At the r²SCAN level, an O atom (bonded to 1 In, 1 Ga and 1 Zn; to 2 In, 1 Ga and 1 Zn without the defect; 3.04 Å from the defect) at an O vacancy holding two H (charge 0; as two H on metals; the missing O was bonded to 1 Ga and 2 Zn; nearest metals Zn at 1.8 Å, Zn at 1.9 Å, Ga at 2.4 Å, Zn at 3.3 Å and Ga at 3.3 Å) in a-In–Ga–Zn–O with cation ratio In:Ga:Zn = 1:1:4 (remark: such values missed their lab check; a learned potential made the glass) shows a C_Q (e²qQ/h) of ¹⁷O of 4.29 MHz and an EFG asymmetry parameter η of 0.18.

At the HSE06 on r2SCAN geometries level, an O atom (bonded to 2 In and 1 Zn; 3.95 Å from the defect) at an O vacancy holding one H (charge +1; as H on metal; the missing O was bonded to 1 In, 1 Ga and 2 Zn; nearest metals Ga at 1.7 Å, Zn at 2.1 Å, In at 2.5 Å, Zn at 2.8 Å and Zn at 3.5 Å) in a-In–Ga–Zn–O with cation ratio In:Ga:Zn = 4:2:3 (remark: such values missed their lab check; a learned potential made the glass) shows a C_Q (e²qQ/h) of ¹⁷O of 5.61 MHz.

According to r2SCAN+rVV10, the reaction Si-C + H2O → Si-OH + H-C of one molecule with one Si-C bond in organosilicate glass (SiCOH) with CH2 as a quarter of its bridges (modelled as Si32C16O48H32) (at one 1.84 Å bond picked for a low transition state, with the attacked Si bonded to 2 O and 2 C, and the leaving C to 2 H and 2 Si at angles of 105°, 113° and 122° to the bond, at the transition state) (remark: the glass is a bond-switching model) has a ν_imag (rest of the glass frozen) of 1124 cm^-1, a Si···C separation of the attacked centre and the leaving atom of 2.22 Å, a distance from the molecule-derived O to the attacked Si site of 1.83 Å, a separation between the incoming molecule's O and the transferred H of 1.22 Å and a d(C_leaving–H_transferred) of 1.37 Å.

At the ωB97M-V/SMD//B3LYP-D4 level, the aqueous cleavage of the Si-Si bond of Si(OSiH3)3-SiH3 (a cluster model of silicon under its native oxide) by water (associative mechanism, in pure water, 3 extra water molecules treated explicitly) (remark: this method missed its lab check) shows a maximum Gibbs energy rise from the reactants or any minimum to a later transition state at 25 °C of 114.3 kJ/mol and a log10 of the Eyring rate constant per bond (s⁻¹) in pure water at 25 °C of -7.2.

According to DD-r2SCAN, Cd substituting for Ga complexed with Si substituting for Ga (Cd_Ga–Si_Ga) in wurtzite gallium(III) nitride (net magnetization 1 μB (q = +1), 0 μB (q = 0)) has a (+1/0) CTL above the VBM of 0.36 eV and a (+1/0) CTL below the CBM of 3.33 eV.

At the transition-state theory on optB88-vdW//r2SCAN+rVV10 level, the reaction MoCl5 → MoCl4* + Cl* on amorphous MoO3 surface bearing 4.1 OH groups per square nanometer, a model of the native oxide on Mo metal (1.46 nm² supercell, gas pressure 10 Pa) (remark: r2SCAN+rVV10 missed its lab check on sticking probabilities; an upper limit; from a constrained structure, not a true saddle; its electronic state is in doubt; one patch of a glass that a learned potential made; the product can fall back, so it assumes a further step that takes 1 s; with estimated vibrations) shows a log10(r_net / s⁻¹) per site at 150 °C, competing reactions neglected of 0.2, a log10(r_net / s⁻¹) per site at 250 °C, competing reactions neglected of -2.2, a log10(r_net / s⁻¹) per site at 350 °C, competing reactions neglected of -4.1 and a log10(r_net / s⁻¹) per site at 450 °C, competing reactions neglected of -5.4.

According to r2SCAN on rescaled PBEsol geometries, a free-standing 1.95 nm diameter [110] nanowire of Pt in Fm-3m (55 atoms per repeat) (remark: not checked against measurements) has an excess energy with respect to bulk at 0 K of 0.369 eV/atom and an excess energy normalized by the nominal surface area at 0 K of 1.89 J/m².

According to HSE06-D3(BJ)//r2SCAN+rVV10, the reaction MoF6 → MoF5* + F* on Cu2O(100) with 5.6 bridging OH per nm² (a model of copper's native oxide) (1.43 nm² cell) (remark: r2SCAN+rVV10 missed its lab check on barriers; a spin crossing wasn't calculated; its electronic state is in doubt) has a transition-state energy relative to the separated reactants of -0.50 eV.

According to RPBE//rev-vdW-DF2, the reaction (CH3)2NNH2* → N(CH3)2* + NH2* on Ru(0001) precovered with 1.9 (EtCp) per nm² (A = 1.59 nm²) (remark: any barrier to entering the layer is left out) has a transition-state energy referenced to the vapour-phase reactant of 0.77 eV.

At the HSE level, a substitutional Ge atom (Ge_C) in C (carbon) in No. 227 (ground-state structure at each charge state q) shows a relaxation volume of the defect with charge 0 of 10.8 Å³, a strain derivative of the formation energy in charge state 0 under tensile biaxial strain in the (001) plane of -560 meV/% and a dE_f/dε (uniaxial stress ∥ [110], tensile ε > 0, q = 0) of -277 meV/%.

According to HSE, Cl_S in free-standing monolayer 1T-SnS2 has a thermodynamically stable charge state with the Fermi level at mid-gap of 1 e, a highest thermodynamically stable charge state of 1 e and a stable charge state, min. of 0.00 e.

According to r2SCAN + T-matrix and Boltzmann transport, La substituting for Mg (La_Mg) in MgO (magnesia) in No. 225 (net charge +1 per defect, number density 1 x 10^20/cm^3, scattering by free charge carriers excluded) (remark: this method missed its lab check on dopants that give free carriers; the defect's scattering is probably a little low) has a mean defect-induced phonon scattering rate at 2 THz of 3.3 ns⁻¹, a mean defect-induced phonon scattering rate at 3 THz of 59 ns⁻¹, a mean defect-induced phonon scattering rate at 4 THz of 400 ns⁻¹, a mean defect-induced phonon scattering rate at 6 THz of 91 ns⁻¹, a mean defect-induced phonon scattering rate at 8 THz of 170 ns⁻¹ and a mean defect-induced phonon scattering rate at 12 THz of 240 ns⁻¹.